When CH<sub>3</sub>OH* dissociation to CH<sub>2</sub>OH* + H* on F/Ir(111) with 13.6 F atoms/nm² (slab cell with a surface area of 1.03 nm²) is calculated with harmonic transition-state theory on optB88-vdW//rev-vdW-DF2 (remark: the same calculation in rev-vdW-DF2 missed its lab check on clean surfaces' barriers), the log10 of the forward rate constant in s⁻¹ (200 °C) is 5.0, the log10 of the forward rate constant in s⁻¹ (300 °C) is 6.3, the log10 of the forward rate constant in s⁻¹ (400 °C) is 7.2 and the log10 of the backward rate constant in s⁻¹ (300 °C, per site at unit coverages) is 7.4.
When 1,2,4-triazole adsorbed on amorphous SiO2 with 2.1 OSiMe3 and 2.1 OH per nm² (molecular adsorption, coverage 0.69 nm⁻²) is calculated with ωB97M-V//r²SCAN+rVV10 (remark: not checked against measurements; distant slab atoms move, so it may depend on the cell's size; one small patch, and a learned potential made the glass; the surface is metastable, as it has a lower form), the adsorption energy (negative if bound) is -0.84 eV.
When an isolated pair of neutral P and S atoms (lowest electronic state found, spin-unrestricted) is calculated with scalar-relativistic r²SCAN, the net number of unpaired spins (0.125 Å apart) is 1, the net number of unpaired spins (0.15 Å apart) is 1, the net number of unpaired spins (0.2 Å apart) is 1, the net number of unpaired spins (0.25 Å apart) is 1, the net number of unpaired spins (0.3 Å apart) is 1 and the net number of unpaired spins (0.35 Å apart) is 1.
When SiH<sub>4</sub>/Co(0001), clean surface (coverage 1.19 per nm², reacted: split into SiH3 (on Co) and H (on Co), 1 Si-H bond opened) is calculated with rev-vdW-DF2, the shortest bond from adsorbate Si to surface Co is 2.23 Å.
We ran rev-vdW-DF2//r²SCAN+rVV10 on the removal of one surface atom as RhO2(g) on initially unpassivated rhodium (100) surface with oxygen adsorbed to an areal density of 27.9 atoms/nm² (1.15 nm² slab cell) (remark: not checked against measurements; a rebuilt layer, which a real surface needn't reach; an upper bound) and found that its removal energy (at the easiest site found, with any ligands taken from the surface) is 5.98 eV.
When Li<sub>3</sub>Pb [Fm-3m] (cell and coordinates from the r²SCAN meta-GGA) is calculated with PBEsol, the mean Fermi velocity is 8.56 ×10⁵ m/s.
When the S + Y system (two neutral atoms in free space) (lowest state found, E(AB) − E(A) − E(B)) is calculated with scalar-relativistic PBE0 (remark: not checked against measurements), the interaction energy (1.8 Å apart) is -1.271 eV and the interaction energy (2 Å apart) is -4.464 eV.
We ran PBEsol on antipolar orthorhombic (Pbca) ZrO2 with La on 12.5% of the cation sites and compensating vacancies on 3.12% of the O sites, with the dopants clustered on neighbouring sites (stress-free, Zr28La4O62 cell) (remark: not checked against measurements; the polar phase is strongly distorted) and found that its energy relative to the polar Pca21 phase is -11.1 meV per formula unit.
When (11-25)[1-100] STGB in hcp Hf is calculated with r²SCAN (remark: not checked against measurements), the work of cleaving the perfect crystal on the boundary's planes is 4.40 J/m².
We ran HSE06 ΔSCF on r²SCAN geometries on a Zn atom (neighbours O at 1.94, 1.94, 2.03, 2.25 and 2.27 Å; nearest metal Zn at 2.94 Å; 2.42 Å from the defect) at interstitial H (charge +1; as a hydroxyl; nearest metals Zn at 2.4 Å, In at 2.5 Å, Zn at 2.6 Å, In at 2.6 Å and In at 2.7 Å) in amorphous In-Zn mixed oxide with a molar In-to-Zn ratio of 1:1 (remark: not checked against measurements; a learned potential made the glass; without the cell's charged background, about 0.2 eV higher per unit of positive charge) and found that its core-level Zn 2p binding-energy shift (relative to its element's mean in the defect-free film) is -0.16 eV.
When a substitutional lithium impurity at the titanium site in Ti<sub>2</sub>N (dititanium nitride) [P4<sub>2</sub>/mnm] is calculated with optB86b-vdW on r²SCAN geometries (remark: not checked against measurements), the solution energy (against bulk Li and bulk Ti) is 2.03 eV.
When fluorine incorporated in place of oxygen in an amorphous Ga-Zn-O network (Ga-to-Zn ratio of 1 to 1) (O site originally coordinated by three Ga at 1.88, 1.88 and 1.97 Å, Fermi level at the CBM, relative to ½F<sub>2</sub> and ½O<sub>2</sub>) is calculated with DD-PBE0 (remark: a learned potential made the glass; not checked against measurements; one site in one model), the formation energy (charge +1) is 1.06 eV and the formation energy (charge -1) is 0.17 eV.
When AlHI<sub>2</sub> adsorbed on RhAl(110) exposing both Al and Rh atoms is calculated with rev-vdW-DF2 (remark: a bond is so stretched that an adsorbate may be little more than its pieces; some starts fell apart, so it may be short-lived), the shortest bond from adsorbate Al to surface Rh is 2.45 Å, the shortest bond from adsorbate Al to surface Al is 2.88 Å, the shortest bond from adsorbate I to surface Rh is 2.76 Å, the shortest bond from adsorbate I to surface Al is 3.01 Å and the Al-H bond length within the adsorbate is 1.58 Å.
When an O atom (bonded to 3 In and 1 Ga at 1.96 to 2.22 Å) in amorphous In-Ga-Zn-O (In:Ga:Zn = 2:2:1) (quenched, defect-free, sample ID 7) is calculated with HSE06 on r²SCAN geometries (remark: such values missed their lab check; a learned potential made the glass; the sign means little, as η is near 1), the quadrupole coupling C_Q of ¹⁷O is 2.02 MHz.
When gaseous LaO(OH) (name: hydroxooxolanthanum) is calculated with binary-encounter-Bethe (BEB) theory on Hartree-Fock orbitals with an ωB97M-V threshold (remark: not checked against measurements; Hartree-Fock's electronic state may differ from DFT's), the total electron-impact ionization cross section at 10 eV is 0.226 Å², the total electron-impact ionization cross section at 12 eV is 0.936 Å², the total electron-impact ionization cross section at 15 eV is 2.26 Å², the total electron-impact ionization cross section at 20 eV is 4.12 Å², the total electron-impact ionization cross section at 30 eV is 6.50 Å² and the total electron-impact ionization cross section at 50 eV is 8.78 Å².
We ran r²SCAN on an N vacancy near the interface of a SiO<sub>2</sub> layer on the polar faces of GaN (depth 5.9 Å in GaN, interface 2 = N-polar (000-1) GaN meeting SiO<sub>2</sub>, 4 Ga nearest neighbours) (remark: one site in one model; one charge is only metastable; the same calculation in HSE06 missed its lab check) and found that its transition level above valence band of GaN (+2/+1) is -0.11 eV, its transition level above valence band of GaN (+1/0) is 2.37 eV and its transition level above valence band of GaN (0/-1) is 2.52 eV.
We ran RPBE on r²SCAN+rVV10 geometries on one Fe atom on free-standing monolayer 1H-MoS2 with a vacancy of one Mo and all its six S neighbours (remark: the same calculation in r2SCAN+rVV10 missed its lab check; the empty opening is metastable) and found that its binding energy (at its deepest site, against the free atom, positive if bound) is 5.24 eV and its energy relative to an adatom on the pristine sheet (at its deepest site) is -3.67 eV.
When the gas-phase reaction Al(thd)3 → Al(thd)2 + thd (thd: 2,2,6,6-tetramethyl-3,5-heptanedionato) is calculated with a collision-limit estimate on PBE0-D3(BJ) (remark: not checked against measurements), the log10 of an upper bound on the high-pressure rate constant in s⁻¹ (200 °C) is -26.6, the log10 of an upper bound on the high-pressure rate constant in s⁻¹ (300 °C) is -18.0 and the log10 of an upper bound on the high-pressure rate constant in s⁻¹ (400 °C) is -12.0.
We ran r²SCAN+rVV10 on a Si atom (bonded to 3 Ru of the surface) of intact adsorbed SiH3 on clean (0001) surface of ruthenium (at a coverage of 0.99/nm²) (remark: at best metastable, as a reacted form is lower) and found that its shortest bond length Si-Ru (to the surface) is 2.41 Å, its longest bond length Si-Ru (to the surface) is 2.42 Å and its height above the adsorbate-free surface's top heavy atom is 1.8 Å.
When a substitutional chromium impurity at the indium site in zinc-blende indium monoantimonide is calculated with r²SCAN+rVV10, the unpaired electrons (charge 0) is 3 and the local moment on the Cr atom (charge 0, in its PAW sphere) is 3.26 μB.
When gaseous SnEt2Cl⁻ (singlet, anion of: chlorodiethyltin) is calculated with ωB97X-D3(BJ), the Sn-C distance (center to ligand) is 2.222 Å, the Sn-Cl distance is 2.518 Å, the C-Sn-C angle is 95 degrees, the smallest C-Sn-Cl angle is 93 degrees and the largest C-Sn-Cl angle is 94 degrees.
We ran scalar-relativistic Hartree-Fock on the Cd + Xe system (two neutral atoms in free space) (lowest state found, E(AB) − E(A) − E(B)) (remark: not checked against measurements) and found that its interaction energy (3.75 Å apart) is 0.150 eV.
We ran CCSD(T)//PBE0-D3(BJ) on the gas-phase reaction Ba(OH)2 → Ba(OH) + OH (remark: not checked against measurements) and found that its bond dissociation enthalpy at 298 K is 435.2 kJ/mol.
When Nd-doped tetragonal (P42/nmc) HfO<sub>2</sub> with Nd on 6.25% of cation sites and compensating vacancies on 1.56% of O sites (epitaxially strained to the (111) plane of the polar phase at -2% biaxial strain, in its own lowest-energy orientation, single Hf<sub>30</sub>Nd<sub>2</sub>O<sub>63</sub> SQS) is calculated with PBEsol (remark: not checked against measurements; the tetragonal cell is distorted, and is tetragonal only on average), the mean optical permittivity is 5.13.
When P on Ge's site at the intrinsic stacking fault on (111) in Ge (germanium) [Fd-3m] (0 charge state, its own carrier present, heavy-doping regime) is calculated with PBEsol on rescaled r²SCAN geometries (VASP) (remark: not checked against measurements), the segregation energy (on the site nearest the fault plane, negative if bound) is -0.031 eV.
We ran a collision-limit estimate on ωB97M(2)//PBE0-D3(BJ) on the gas-phase reaction SF2 → SF + F (remark: not checked against measurements) and found that its log10 of an upper bound on the high-pressure rate constant in s⁻¹ (200 °C) is -24.4, its log10 of an upper bound on the high-pressure rate constant in s⁻¹ (300 °C) is -17.2 and its log10 of an upper bound on the high-pressure rate constant in s⁻¹ (400 °C) is -12.2.
We ran RPBE//rev-vdW-DF2 on the reaction COH* → OH* + C* on Mo/Si-terminated tetragonal MoSi2(110) (remark: not checked against measurements) and found that its reaction energy (each species adsorbed separately) is -0.50 eV.
When the reaction cyclo[CH2CH2CH2CH2CH2]* → cyclo[CH2CH2CH2CH2CH]* + H* on Al-terminated RuAl(100) is calculated with rev-vdW-DF2 (remark: this method missed its lab check), the activation barrier from the adsorbed reactant is 1.23 eV and the energy of the transition state relative to the gas-phase reactant is 0.82 eV.
We ran r²SCAN + spin-orbit coupling + Boltzmann transport with a constant mean free path on La<sub>3</sub>GaBr<sub>3</sub> [Pm-3m] (cell and coordinates from the r²SCAN meta-GGA) (remark: the same calculation in r2SCAN missed its lab check; without dispersion, so weakly bound layers or chains may lie too far apart) and found that its apparent carrier density from the size of the mean Hall coefficient at 295 K is 0.574 ×10²² cm⁻³ and its Hall mobility at 295 K per nm of mean free path is 2.30 cm²/(V s).
When the reaction Ge2H6 → GeH2(GeH3)* + H* on dimerized (100) face of Si<sub>0.5</sub>Ge<sub>0.5</sub> (2×1 reconstruction, every dimer atom singly Cl-terminated) (in-plane cell area 1.22 nm²) is calculated with rev-vdW-DF2//r²SCAN+rVV10 (remark: not checked against measurements; one random arrangement of the alloy), the reaction energy (from the separated reactants to the adsorbed products) is 0.22 eV.
We ran HSE06 on Si on Al's site next to a vacancy of Al in α-Al2O3 [R-3c] (charge 0, spin 1, about C1 symmetry, nucleus: Si with 6 O at 1.75 to 1.88 Å, part of the defect, 3.8 Å from the atom with the most spin) (remark: the isotropic part lacks core polarization) and found that its principal ²⁹Si hyperfine value (smallest in size) is 0.01 MHz, its principal ²⁹Si hyperfine value (middle in size) is 0.49 MHz and its principal ²⁹Si hyperfine value (largest in size) is 0.61 MHz.
We ran LAK on r²SCAN geometries on an O atom (neighbours Zn at 2.02 Å (which has 3 O), Zn at 2.09 Å (4 O), In at 2.15 Å (5 O), In at 2.18 Å (6 O); 2.74 Å from the defect) at an O vacancy (charge +1; the missing O was bonded to 1 In and 3 Zn; nearest metals Zn at 1.6 Å, Zn at 1.9 Å, In at 2.5 Å, Zn at 3.2 Å and Zn at 3.5 Å) in amorphous In-Ga-Zn-O (In:Ga:Zn = 2:1:2) (remark: not checked against measurements; a learned potential made the glass; this form is never the stable one in HSE06) and found that its isotropic ¹⁷O hyperfine coupling is -36.2 MHz, its principal ¹⁷O hyperfine value (smallest in size) is -30.7 MHz, its principal ¹⁷O hyperfine value (middle in size) is -30.9 MHz and its principal ¹⁷O hyperfine value (largest in size) is -47.0 MHz.